formula & space group & system & method & remark & net magnetic moment of the simulation cell (spin only) [μ_B] & maximum site-projected spin moment [μ_B] \\
\hline
Al1 B2 N2 P1 & Cm, no. 8 & V$_\text{Al}^{×}$, 36-atom cell & PBE+D3(BJ) & doubtful & 0.333 & 0.106 \\
Al1 As3 Ga2 & Imm2, no. 44 & Fe$_\text{Ga}$, 1 in 10 & DFT (PBE) & doubtful: the moment doesn't fit the electron count, so bands are partly filled on this k-mesh & 4.784 & 3.523 \\
Al1 Bi2 Fe1 O6 & R3, no. 146 & V$_\text{Bi}^{×}$ (site 2 of 2), 40-atom cell & DFT (PBEsol) & not the ground state & 17 & 3.687 \\
Ca2GeO4 & P21/c & N substituting for O (site 2 of 4), 1 in 16 & PW91 & - & 1 & 0.527 \\
3C-SiC & F-43m & P substituting for C, 1 in 16 & DFT (PBEsol) & doubtful & 0.107 & 0.002 \\
O10 Ta3 V1 & Pm, no. 6 & N$_\text{O}$ (site 6 of 10), 10% N & PBE+U & - & 1 & 0.320 \\
ZrTi3O8 & C222 & Nb substituting for Ti (site 2 of 2), 1 in 9 & DFT (PBEsol) & doubtful & 0.333 & 0.076 \\
Cd1 In4 Mg1 O8 & F-43m, no. 216 & Mg$_\text{In}^{×}$, 28-atom cell & RPBE & - & 1 & 0.156 \\